Q³ α-cristobalite SiO2(101) surface (4.9 SiOH nm⁻²), band of the skeletal bend at Mo bonded to three N and O (mixed with the skeletal bend at N bonded to two C and Mo; 2 modes per cell) at the reacting site before the step O-Mo(NMe2)3* → O-MoH(NMe2)2* + MeN=CH2 (earlier: Mo(NMe2)4 binds at O-H and loses NMe2 as HNMe2), in-plane cell area of 1.6 nm² / r2SCAN+rVV10 (remark: not checked against measurements; less sure, as it couples to atoms that were held) / surface-normal component of the infrared intensity per cell 3.7 km/mol